Computed values

Q: What does DFT-LDA give for a (112̄0)-oriented surface of RbHgBiBr₆ (rubidium mercury bismuth bromide) (P312, trigonal) (d_slab = 3.7 Å) (remark: doubtful: it includes the strain energy of another functional's geometry)?
A: The surface energy per unit area is 0.27 J m⁻².

Task: estimate the DFT (PBEsol) result for the (11-20) surface of La2PtSe (R-3m) (12.4 Å film).
Answer: surface energy per unit area 1.00 J m⁻²

Task: estimate the DFT (PBEsol) result for a (112̄0)-oriented surface of VSnO₂ (vanadium tin oxide) (R3̄m, rhombohedral) (d_slab = 9.1 Å) (remark: doubtful).
Answer: surface energy per unit area 0.55 J m⁻²

Q: What does r2SCAN meta-GGA give for a (110)-oriented surface of TiMo₃ intermetallic (Fm3̄m, cubic) (d_slab = 8.8 Å)?
A: The surface energy per unit area is 2.71 J m⁻².

Task: estimate the DFT (PBEsol) result for the (001) surface of FeIr2Ni8 (C2/m) (10.9 Å film).
Answer: surface energy per unit area 3.10 J m⁻²

Task: estimate the HSE06 hybrid DFT result for a (001)-oriented surface of Mg₄Pt₂Ga₃ intermetallic (C2/m, monoclinic) (d_slab = 10.9 Å) (remark: doubtful: it includes the strain energy of another functional's geometry).
Answer: surface energy per unit area 1.03 J m⁻²

Q: What does r2SCAN+SOC give for a (101̄0)-oriented surface of Y₃RhIn₂Al₃ intermetallic (P6̄2m, hexagonal) (d_slab = 6.2 Å)?
A: The surface energy per unit area is 1.24 J m⁻².

Task: estimate the SCAN+rVV10 result for the (110) bialkali antimonide CsK₂Sb surface (d_slab = 9.1 Å) (remark: doubtful: it includes the strain energy of another functional's geometry).
Answer: surface energy per unit area 0.38 J m⁻²

Task: estimate the r2SCAN meta-GGA result for a (100)-oriented surface of Sc₄RuCo intermetallic (I422, tetragonal) (d_slab = 12.5 Å).
Answer: surface energy per unit area 1.24 J m⁻²

Q: What does HSE06 hybrid DFT give for the (010) surface of SrCuInSe3 (P21/m) (8.1 Å film)?
A: The surface energy per unit area is 0.34 J m⁻².

Task: estimate the DFT (PBEsol) result for the (010) Sc₆Sb₅Se surface (C2/m, monoclinic) (d_slab = 6.1 Å).
Answer: surface energy per unit area 1.21 J m⁻²

Q: What does r2SCAN meta-GGA give for a (001)-oriented surface of Rh₂B (rhodium boride) (Pnnm, orthorhombic) (d_slab = 6.3 Å)?
A: The surface energy per unit area is 2.67 J m⁻².

Task: estimate the vdW-DF3-opt1 result for a (112̄0)-oriented surface of MgCd₂ZnSe₄ (magnesium cadmium zinc selenide) (P3m1, trigonal) (d_slab = 10.5 Å) (remark: doubtful: it includes the strain energy of another functional's geometry).
Answer: surface energy per unit area 0.41 J m⁻²

Task: estimate the HSE06 hybrid DFT result for a (010)-oriented surface of Co₂Hf₃Ge₄ (cobalt hafnium germanide) (C2/m, monoclinic) (d_slab = 6.0 Å) (remark: doubtful: it includes the strain energy of another functional's geometry).
Answer: surface energy per unit area 1.30 J m⁻²

Q: What does r2SCAN meta-GGA give for the (001) KInGe₂O₆ surface (C2/c, monoclinic) (d_slab = 8.2 Å)?
A: The surface energy per unit area is 1.22 J m⁻².

Q: What does vdW-DF3-opt1 give for the (100) surface of MgHfBi (P4/nmm) (4.3 Å film) (remark: doubtful: it includes the strain energy of another functional's geometry)?
A: The surface energy per unit area is 1.24 J m⁻².

Task: estimate the r2SCAN meta-GGA result for a (010)-oriented surface of Sc₅ZrP₆ (scandium zirconium phosphide) (C2/m, monoclinic) (d_slab = 16.7 Å).
Answer: surface energy per unit area 1.61 J m⁻²

Task: estimate the DFT (PBEsol) result for the (110) Cu₂HgSiSe₂Te₂ surface (Fmm2, orthorhombic) (d_slab = 14.8 Å).
Answer: surface energy per unit area 0.47 J m⁻²

Q: What does r2SCAN meta-GGA give for a (100)-oriented surface of Cs₂AuMnBr₆ (cesium gold manganese bromide) (I4/mmm, tetragonal) (d_slab = 11.6 Å)?
A: The surface energy per unit area is 0.13 J m⁻².

Q: What does DFT (PBEsol) give for a (101̄0)-oriented surface of ScNi₃Ga₂ intermetallic (P6₃/mmc, hexagonal) (d_slab = 3.5 Å)?
A: The surface energy per unit area is 1.99 J m⁻².

Task: estimate the HSE06 hybrid DFT result for a (001)-oriented surface of NiNbO₄ (nickel niobium oxide) (C2/m, monoclinic) (d_slab = 12.2 Å) (remark: doubtful: it includes the strain energy of another functional's geometry).
Answer: surface energy per unit area -0.18 J m⁻²

Task: estimate the r2SCAN+rVV10 result for a (010)-oriented surface of Ni₇Al₃ intermetallic (C2/m, monoclinic) (d_slab = 3.6 Å).
Answer: surface energy per unit area 2.56 J m⁻²

Task: estimate the SOGGA result for a (100)-oriented surface of MnFe₃Co₂ intermetallic (Cmmm, orthorhombic) (d_slab = 7.9 Å) (remark: doubtful: it includes the strain energy of another functional's geometry).
Answer: surface energy per unit area 2.93 J m⁻²

Task: estimate the r2SCAN meta-GGA result for the (100) surface of K2LaReN4 (I-4) (9.1 Å film).
Answer: surface energy per unit area 0.54 J m⁻²

Task: estimate the SevenNet-l3i5 (machine-learned potential) result for a (101)-oriented surface of Hf₅Fe₄Pd intermetallic (P4/mmm, tetragonal) (d_slab = 9.1 Å).
Answer: surface energy per unit area 1.92 J m⁻²

Q: What does LDA (VWN) give for the (101̄0) Fr₃OI surface (P6₃/mmc, hexagonal) (d_slab = 21.1 Å) (remark: doubtful: it includes the strain energy of another functional's geometry)?
A: The surface energy per unit area is 0.12 J m⁻².

Q: What does SCAN+rVV10 give for the (100) surface of CsLiMgS2 (I-4m2) (8.3 Å film) (remark: doubtful: it includes the strain energy of another functional's geometry)?
A: The surface energy per unit area is 0.59 J m⁻².

Task: estimate the r2SCAN+SOC result for a (111)-oriented surface of Hf₃Si (hafnium silicide) (Pm3̄m, cubic) (d_slab = 4.9 Å) (remark: doubtful: it includes the strain energy of another functional's geometry).
Answer: surface energy per unit area 1.81 J m⁻²

Task: estimate the DFT (PBEsol) result for the (010) TaNb₃As₂P₂ surface (Cm, monoclinic) (d_slab = 6.8 Å).
Answer: surface energy per unit area 2.68 J m⁻²

Q: What does r2SCAN+rVV10 give for the (112̄0) Al₄P₂AsSb surface (P3m1, trigonal) (d_slab = 8.0 Å)?
A: The surface energy per unit area is 0.79 J m⁻².

Task: estimate the r2SCAN+SOC result for a (100)-oriented surface of IrRhGe₄ (iridium rhodium germanide) (I4₁/amd, tetragonal) (d_slab = 8.3 Å).
Answer: surface energy per unit area 1.11 J m⁻²

Task: estimate the vdW-DF3-opt1 result for the (100) surface of RhCu3 (I4/mmm) (3.7 Å film) (remark: doubtful: it includes the strain energy of another functional's geometry).
Answer: surface energy per unit area 2.05 J m⁻²